Q: What does r²SCAN+SOC give for Sc₅Sn₃ (P6₃/mcm, No. 193) (DFT-r2SCAN optimised crystal structure)?
A: The average carrier speed at the Fermi level is 2.02 ×10⁵ m/s.

Task: estimate the LAK on r²SCAN geometries result for the P63mc phase of ZnO incorporating 1.2×10²¹ Mg atoms per cm³ in place of 2.78% of its Zn atoms (periodically doped with neutral impurities, r2SCAN cell parameters from before doping, excluding SOC) (remark: not checked against measurements).
Answer: number of free charge carriers in the host bands per impurity atom 0.00

Task: estimate the r²SCAN+rVV10//rev-vdW-DF2 result for CHCCHO* → CHCCO* + H* on Cu(111) (remark: not checked against measurements).
Answer: Δ_rE for separately adsorbed species 0.33 eV

Task: estimate the r²SCAN+rVV10 result for the ligand transfer F* + GaCl3 → Cl* + GaFCl2, which hands Cl to a top Ga atom (originally bonded to 3 F and 2 O) on fluorine-passivated β-Ga₂O₃(010) with 11.6 fluorine atoms per nm² (1.37 nm^2 surface supercell) (remark: not checked against measurements; the ligand ends on another atom; the surface is metastable, as it has a lower form).
Answer: reaction energy ΔE = E(separated products) − E(separated reactants) 0.02 eV and ΔE_des of the gaseous product 1.56 eV

Task: estimate the GGA-PBEsol result for interstitial phosphorus (Pᵢ) diffusion in hexagonal GaN (path: the lowest for long-range travel within one plane, charge +3) (remark: not checked against measurements).
Answer: lowest principal value of the migration dipole tensor, P_saddle − ⟨P_ground⟩ with the ground state averaged over its orientations (positive when it dilates the lattice) -15.1 eV, middle principal value of the elastic dipole difference between the transition state and the orientational average of the ground state, positive for expansion 4.7 eV and largest eigenvalue of ΔP_ij = P_ij(saddle) − ⟨P_ij(ground state)⟩ averaged over orientations (positive for lattice expansion) 17.7 eV

Task: estimate the ωB97X-D3(BJ) result for the reactant complex of the gas-phase reaction Al(CH3CH(CH3)O)(CH3)2 + Si(OCH3)(OSiH3)3 → Al(OSi(OSiH3)3)(CH3CH(CH3)O)(CH3) + C2H6 (singlet; second reactant: a molecular model of a methoxy group; surface modeled: silica).
Answer: Al–C separation for the bond that undergoes scission in the reaction 1.96 Å, Al-C Mayer bond order (bond broken by the reaction) 1.17, C–O separation for the bond that undergoes scission in the reaction 1.44 Å, C-O Mayer bond order (bond broken by the reaction) 0.83, Al–O separation for the bond created by the reaction 1.95 Å and Mayer bond index of the Al-O bond that the reaction creates 0.45

Q: What does r²SCAN-D4/SMD//B3LYP-D4 with 12 explicit outer waters give for the complexation of [VO₂Cl(H₂O)₃] by Cl⁻ in water that consumes H⁺ and yields [VOCl₂(OH)(H₂O)₂] plus H₂O (remark: not checked against measurements, and ωB97M-V/SMD's mean absolute error on binding constants is 1.8 log units; a species may have a lower form)?
A: The log_10 K (25 °C) is -3.3.

Task: estimate the HSE06+rVV10 on r²SCAN+rVV10 geometries result for one Bi atom on free-standing monolayer 1H-MoSe2 with a vacancy of one Mo and three of its Se neighbours (cut from the upper face) (remark: the same calculation in r2SCAN+rVV10 missed its lab check).
Answer: maximum binding energy over all sites, relative to the free atom (positive = bound) 3.03 eV, ΔE_TS for atom permeation, referenced to the gas-phase atom -1.81 eV, ΔE_min (ref. adatom on pristine sheet) -2.64 eV and energy change from an adatom on the pristine sheet to the transition state for crossing the sheet -1.42 eV

Q: What does r²SCAN give for an N vacancy in a stack of amorphous HfO2 and amorphous SiO2 between TiN(001) electrodes with 1.7 more O per nm² (4.2 Å inside the electrode from interface 1 (with the amorphous HfO2), at a site bonded to 6 Ti, 8.6×10¹³ per cm²) (remark: one site in one model; only its sign was checked against measurements)?
A: The ΔΦ_e, positive for increasing effective work function is -0.01 eV.

Task: estimate the harmonic transition-state theory on rev-vdW-DF2 result for BH₂OC(CH₃)(CHC(CH₃)(O))* → BHOC(CH₃)(CHC(CH₃)(O))* + H* on Co(0001) (remark: this method missed its lab check on barriers).
Answer: log10 k_fwd (s⁻¹) at 200 °C 12.3, log10 k_fwd (s⁻¹) at 300 °C 12.6, log10 k_fwd (s⁻¹) at 400 °C 12.8, log10 of the site-normalized backward rate constant in s⁻¹ at unit coverages, 300 °C 9.9 and log10 of the reactive uptake coefficient per gas-surface collision at T = 300 °C 0.0

Task: estimate the r²SCAN+rVV10 result for a short-circuited SrRuO₃/KNbO₃/SrRuO₃ (001) capacitor with a tetragonal P4mm film and RuO₂-terminated electrodes (17 cation planes thick, ending in KO, cubic perovskite SrRuO3 strained to fit the film, abrupt single-domain model, at the interface that the polarization points away from) (remark: not checked against measurements).
Answer: area-normalised count of contacts from film potassium to electrode ruthenium 25.4 per nm², shortest K(film)–Ru(electrode) distance 3.39 Å, average K–Ru contact length (K in the film, Ru in the electrode) 3.39 Å, area-normalised count of contacts from film potassium to electrode strontium 6.3 per nm², shortest K(film)–Sr(electrode) distance 3.81 Å and average K–Sr contact length (K in the film, Sr in the electrode) 3.81 Å

Task: estimate the ωB97M-V/C-PCM//B3LYP-D4 result for the aqueous reaction HF + H16Si10 (SMILES [SiH2]1[SiH]2[SiH2][SiH]3[SiH2][SiH]1[SiH2][SiH]([SiH2]2)[SiH2]3) → H15FSi10 (SMILES F[Si]12[SiH2][SiH]3[SiH2][SiH]([SiH2][SiH]([SiH2]3)[SiH2]1)[SiH2]2) + H2 (undissociated molecules at 1 mol/L in pure water, no explicit solvent) (remark: checked against only a few measurements).
Answer: ΔG_rxn at 25 °C -73.7 kJ mol⁻¹

Task: estimate the LAK on r²SCAN geometries result for R3m InGaZnO₄ with 11.1% of the Zn atoms replaced by Ge (1.4×10²¹ cm⁻³) (crystal with separate Ga and Zn layers, neutral dopants in a periodic supercell, undoped r2SCAN lattice parameters, without SOC) (remark: not checked against measurements).
Answer: Fermi-surface band velocity as a fraction of the undoped band's, corrected for folding by the dopant superlattice 1.04, spectral weight of the unfolded band at the Fermi surface 93 %, site-projected band weight on Ge (Fermi surface) 2.8 % and contribution of the replaced host atom to the band at the Fermi surface before doping 1.2 %

Q: What does r²SCAN-D4//PBE0-D3(BJ) give for the gas-phase reaction PH2(vinyl) → PH3 + C2H2 (remark: not checked against measurements)?
A: The enthalpy of activation at 298 K (one step) is 305.8 kJ mol⁻¹.

Task: estimate the r²SCAN result for substitutional F at the O site in low-density amorphous InGaZnO₄ (ρ = 4.75 g/cm³) (charge +1, as a fluoride ion, with F bonded to Zn at 2.07 Å, Zn at 2.08 Å, In at 2.13 Å) (remark: a learned potential made the glass).
Answer: highest harmonic LVM wavenumber of the defect in a rigid host 417 1/cm and Bader charge on that F atom -0.79 e

Task: estimate the ωB97X-D3(BJ) result for gaseous Mo(O)H⁺ (triplet, cation of: hydridooxomolybdenum).
Answer: harmonic frequency ω_1 (of 3 modes, lowest first) 515 1/cm, harmonic frequency ω_2 (of 3 modes, lowest first) 1177 1/cm and harmonic frequency ω_3 (of 3 modes, lowest first) 1988 1/cm

Task: estimate the LAK + Boltzmann transport with a constant relaxation time result for YPdZn (Pnma, No. 62) (relaxed using the r2SCAN functional, b the shortest axis and c the longest) (remark: the same calculation in r2SCAN missed its lab check on Hall coefficients for a constant mean free path; so anisotropic that a polycrystal's value can lie far from the mean).
Answer: weak-field ordinary Hall coefficient at 295 K with the magnetic field along the a axis 2.01 ×10⁻¹⁰ m³/C, low-field Hall coefficient R_0 for H ∥ b at T = 295 K 4.21 ×10⁻¹⁰ m³/C, ordinary Hall resistivity per unit field ρ_H/B at 295 K for weak B along c (negative for electron-like conduction) 2.03 ×10⁻¹⁰ m³/C and direction-averaged ordinary low-field Hall coefficient R_H at 295 K (negative for electrons) 2.75 ×10⁻¹⁰ m³/C

Task: estimate the PBEsol with a finer k-mesh on r²SCAN+rVV10 geometries result for a shorted capacitor of monoclinic (P21/c) Hf0.5Zr0.5O2 (001) between Ti-ended TiN(111) electrodes (8 cation planes thick, ordered alloy, clamped to the polar phase's lattice, twofold axis a along the polar phase's long axis, rock-salt TiN strained to fit the film, abrupt single-domain model) (remark: not checked against measurements; the reference film became distorted at an interface).
Answer: change in the capacitor's total energy on going from the polar film to this phase 0 meV per formula unit

Task: estimate the rev-vdW-DF2//r²SCAN+rVV10 result for (dimethylamino)dimethyl(3,3,3-trifluoropropyl)silane adsorbed on amorphous Al₂O₃ with 7.2 OH per 100 Å² of surface (simulation cell cross-section 1.11 nm²) (remark: not checked against measurements; one patch of a glass that a learned potential made; the slab has a lower form).
Answer: non-dissociative adsorption energy (negative if bound) -1.22 eV

Task: estimate the transition-state theory on rev-vdW-DF2//r²SCAN+rVV10 (no better than guessing on published processes) result for the initial uptake of Hf(NO3)4 after the inhibitor aniline (100 Pa; a full layer wherever it stays) on clean W(110) vs. a-Si₃N₄, σ(NH₂) = 4.3 nm⁻², σ(NH) = 4.3 nm⁻² (p_precursor = 10 Pa) (remark: this method missed its lab check on sticking probabilities; first steps on ideal surfaces, not a film's selectivity; one patch of a glass that a learned potential made; the limits are for a further step that takes 1 s or no time; the slab has a lower form; this approach missed its lab check on selectivity; uptake on Si3N4 may be too high; uptake on W(110) is rough).
Answer: lower bound on log10(r_uptake on W(110) / r_uptake on Si₃N₄) at 150 °C 0.0 and maximum log10 ratio of uptake rates, W(110) over Si₃N₄, at 150 °C (upper bound) 1.6

Task: estimate the RPBE on rescaled r²SCAN geometries result for the W_Al-N_i pair in Al (Fm3̄m, No. 225) (supercell, N_sites = 108) (remark: not checked against measurements; takes r2SCAN's k-mesh correction, which is too large for this functional; the interaction reaches far, so further shells and periodic images may matter; may not be converged with the k-mesh; only an order of magnitude, with no vibrational entropy).
Answer: log₁₀ K_pair at 100 °C (dilute-limit equilibrium ratio of pair concentration to the product of isolated-solute concentrations, all per host atom) 3.1 and log₁₀ K_pair at 400 °C (dilute-limit equilibrium ratio of pair concentration to the product of isolated-solute concentrations, all per host atom) 2.2

Q: What does r²SCAN on r²SCAN+rVV10 geometries give for C in place of N at the 180° domain wall on (10-10) in wurtzite AlN (the zigzag inversion boundary IDB*, at +4% biaxial strain across the polar axis, charge -1, one defect per 94 Å² of wall) (remark: not checked against measurements; uncorrected for its images' field, which can attract the wall)?
A: The defect–domain-wall binding energy (positive = attractive) is 0.042 eV and the energy difference between the two domains (absolute value) is 0.000 eV.

Q: What does HISS give for chlorine incorporated in place of oxygen in an amorphous In-Zn-O network (In-to-Zn ratio of 1 to 2) (site mean) (remark: a learned potential made the glass; not checked against measurements; some of its traps are shallow in r2SCAN, and may ionise in a larger cell)?
A: The (+/−) thermodynamic transition level below the conduction band edge is -0.63 eV.

Q: What does LC-ωPBE-D3(BJ)/SMD//B3LYP-D4 give for the wet-etch step in which HF in water breaks the Si-O bond of the SiO₂ cluster model Si(OSiH₃)F₂-OSiH₃ (associative attack at 1 molar etchant, with 4 more water molecules included explicitly) (remark: this method missed its lab check; in ωB97M-V/SMD it lies below a neighboring minimum, so is no barrier from that side)?
A: The relative Gibbs energy of the third transition state (hydrogen transfer, 25 °C, separated reactants = 0) is 39.5 kJ mol⁻¹.

Q: What does r²SCAN-D4/SMD//B3LYP-D4 with no outer waters and a literature proton hydration energy give for the aqueous protolytic equilibrium [Co(NH₂OH)(H₂O)₅]²⁺ ⇄ [Co(NH₂OH)(OH)(H₂O)₄]⁺ + H⁺ (ligand, in any protonation state: hydroxylamine) (remark: the same calculation in ωB97M-V/SMD missed its lab check; the method's mean absolute error on like measurements is 4.0 log units)?
A: The acid dissociation constant (pKa) at 25 °C is 5.7.

Q: What does a collision-limit estimate on PBE0-D3(BJ) give for the gas-phase reaction LaF2 → LaF + F (remark: not checked against measurements)?
A: The maximum possible log10 k∞ at 200 °C, k∞ in s⁻¹ is -55.4, the maximum possible log10 k∞ at 300 °C, k∞ in s⁻¹ is -43.1 and the maximum possible log10 k∞ at 400 °C, k∞ in s⁻¹ is -34.4.

Task: estimate the r²SCAN on r²SCAN+rVV10 geometries result for the adsorbed product of the step Pt(MeCp)Me3 → C9H15Pt* + H* (Pt(MeCp)Me3 dissociates at a C-H bond of the ring's methyl) on 0.25 ML O(hcp)/Ru(0001)-(2×2) (at a coverage of 0.99/nm²) (remark: the product may have lower forms).
Answer: work function of the adsorbate-covered surface 4.20 eV

Q: What does CCSD(T)//ωB97X-D3(BJ) give for the gas-phase dissociative electron attachment e⁻ + SiMe(OMe) → Si(OMe)⁻ + CH3 (remark: not checked against measurements)?
A: The thermochemical threshold at 0 K is 2.68 eV.

Task: estimate the r²SCAN ΔSCF on r²SCAN+rVV10 geometries result for an N atom (in BClH2N; bonded to 2 H and B; donating an H bond to N) of the adsorbed product of the step N-BCl2* + NH3 → N-BCl(NH2)* + HCl (earlier: BCl3 binds at N-H and loses Cl as HCl) on Si₃N₄(0001) (β phase, NH₂: 6.0 nm⁻², NH: 6.0 nm⁻²) (at a coverage of 0.67/nm²) (remark: its lab check passed, but had no case like this; the product may have lower forms).
Answer: E_B(N 1s) (adsorbate-free surface E_vac = 0, calibrated to one experimental line) 402.54 eV, N 1s BE shift from the substrate signal 2.12 eV, initial-state contribution to the N 1s core-level shift relative to the substrate peak 0.94 eV and final-state relaxation term in BE(N 1s) − BE(substrate N 1s) 1.18 eV

Q: What does r²SCAN-D4//ωB97X-D3(BJ) give for gaseous W(NtBu)(NMe2)⁻ (triplet, anion of: (tert-butylimido)(dimethylamido)tungsten) (remark: the singlet is spin-contaminated, so the true gap is probably about twice this; a ground state's spin is unsure)?
A: The E_el(S = 0) − E_el(S = 1) is -0.05 eV.

Q: What does r²SCAN-D4//ωB97X-D3(BJ) give for the dissociation of an isolated BH₂(OH) molecule into BH(OH) and H⁻ upon capture of a free electron (remark: not checked against measurements)?
A: The thermochemical threshold at 0 K is 3.53 eV.

Q: What does harmonic transition-state theory on RPBE//rev-vdW-DF2 give for the reaction C2H2* → 2 CH* on Si-terminated tetragonal MoSi2(112) precovered with 7.3 Si per nm² (cell cross-section 1.24 nm^2) (remark: the surface itself rearranges; the layer rearranges into a lower form than its reference; the barrier may be too high, as the path starts above the reactants' lowest state; counts from the reactant's rearranged layer; the top may be too high, as its layer is in a higher form than the reactant's; the search may have missed a lower arrangement of the layer)?
A: The log10 k_fwd (s⁻¹) at 200 °C is -7.9, the log10 k_fwd (s⁻¹) at 300 °C is -4.2 and the log10 k_fwd (s⁻¹) at 400 °C is -1.7.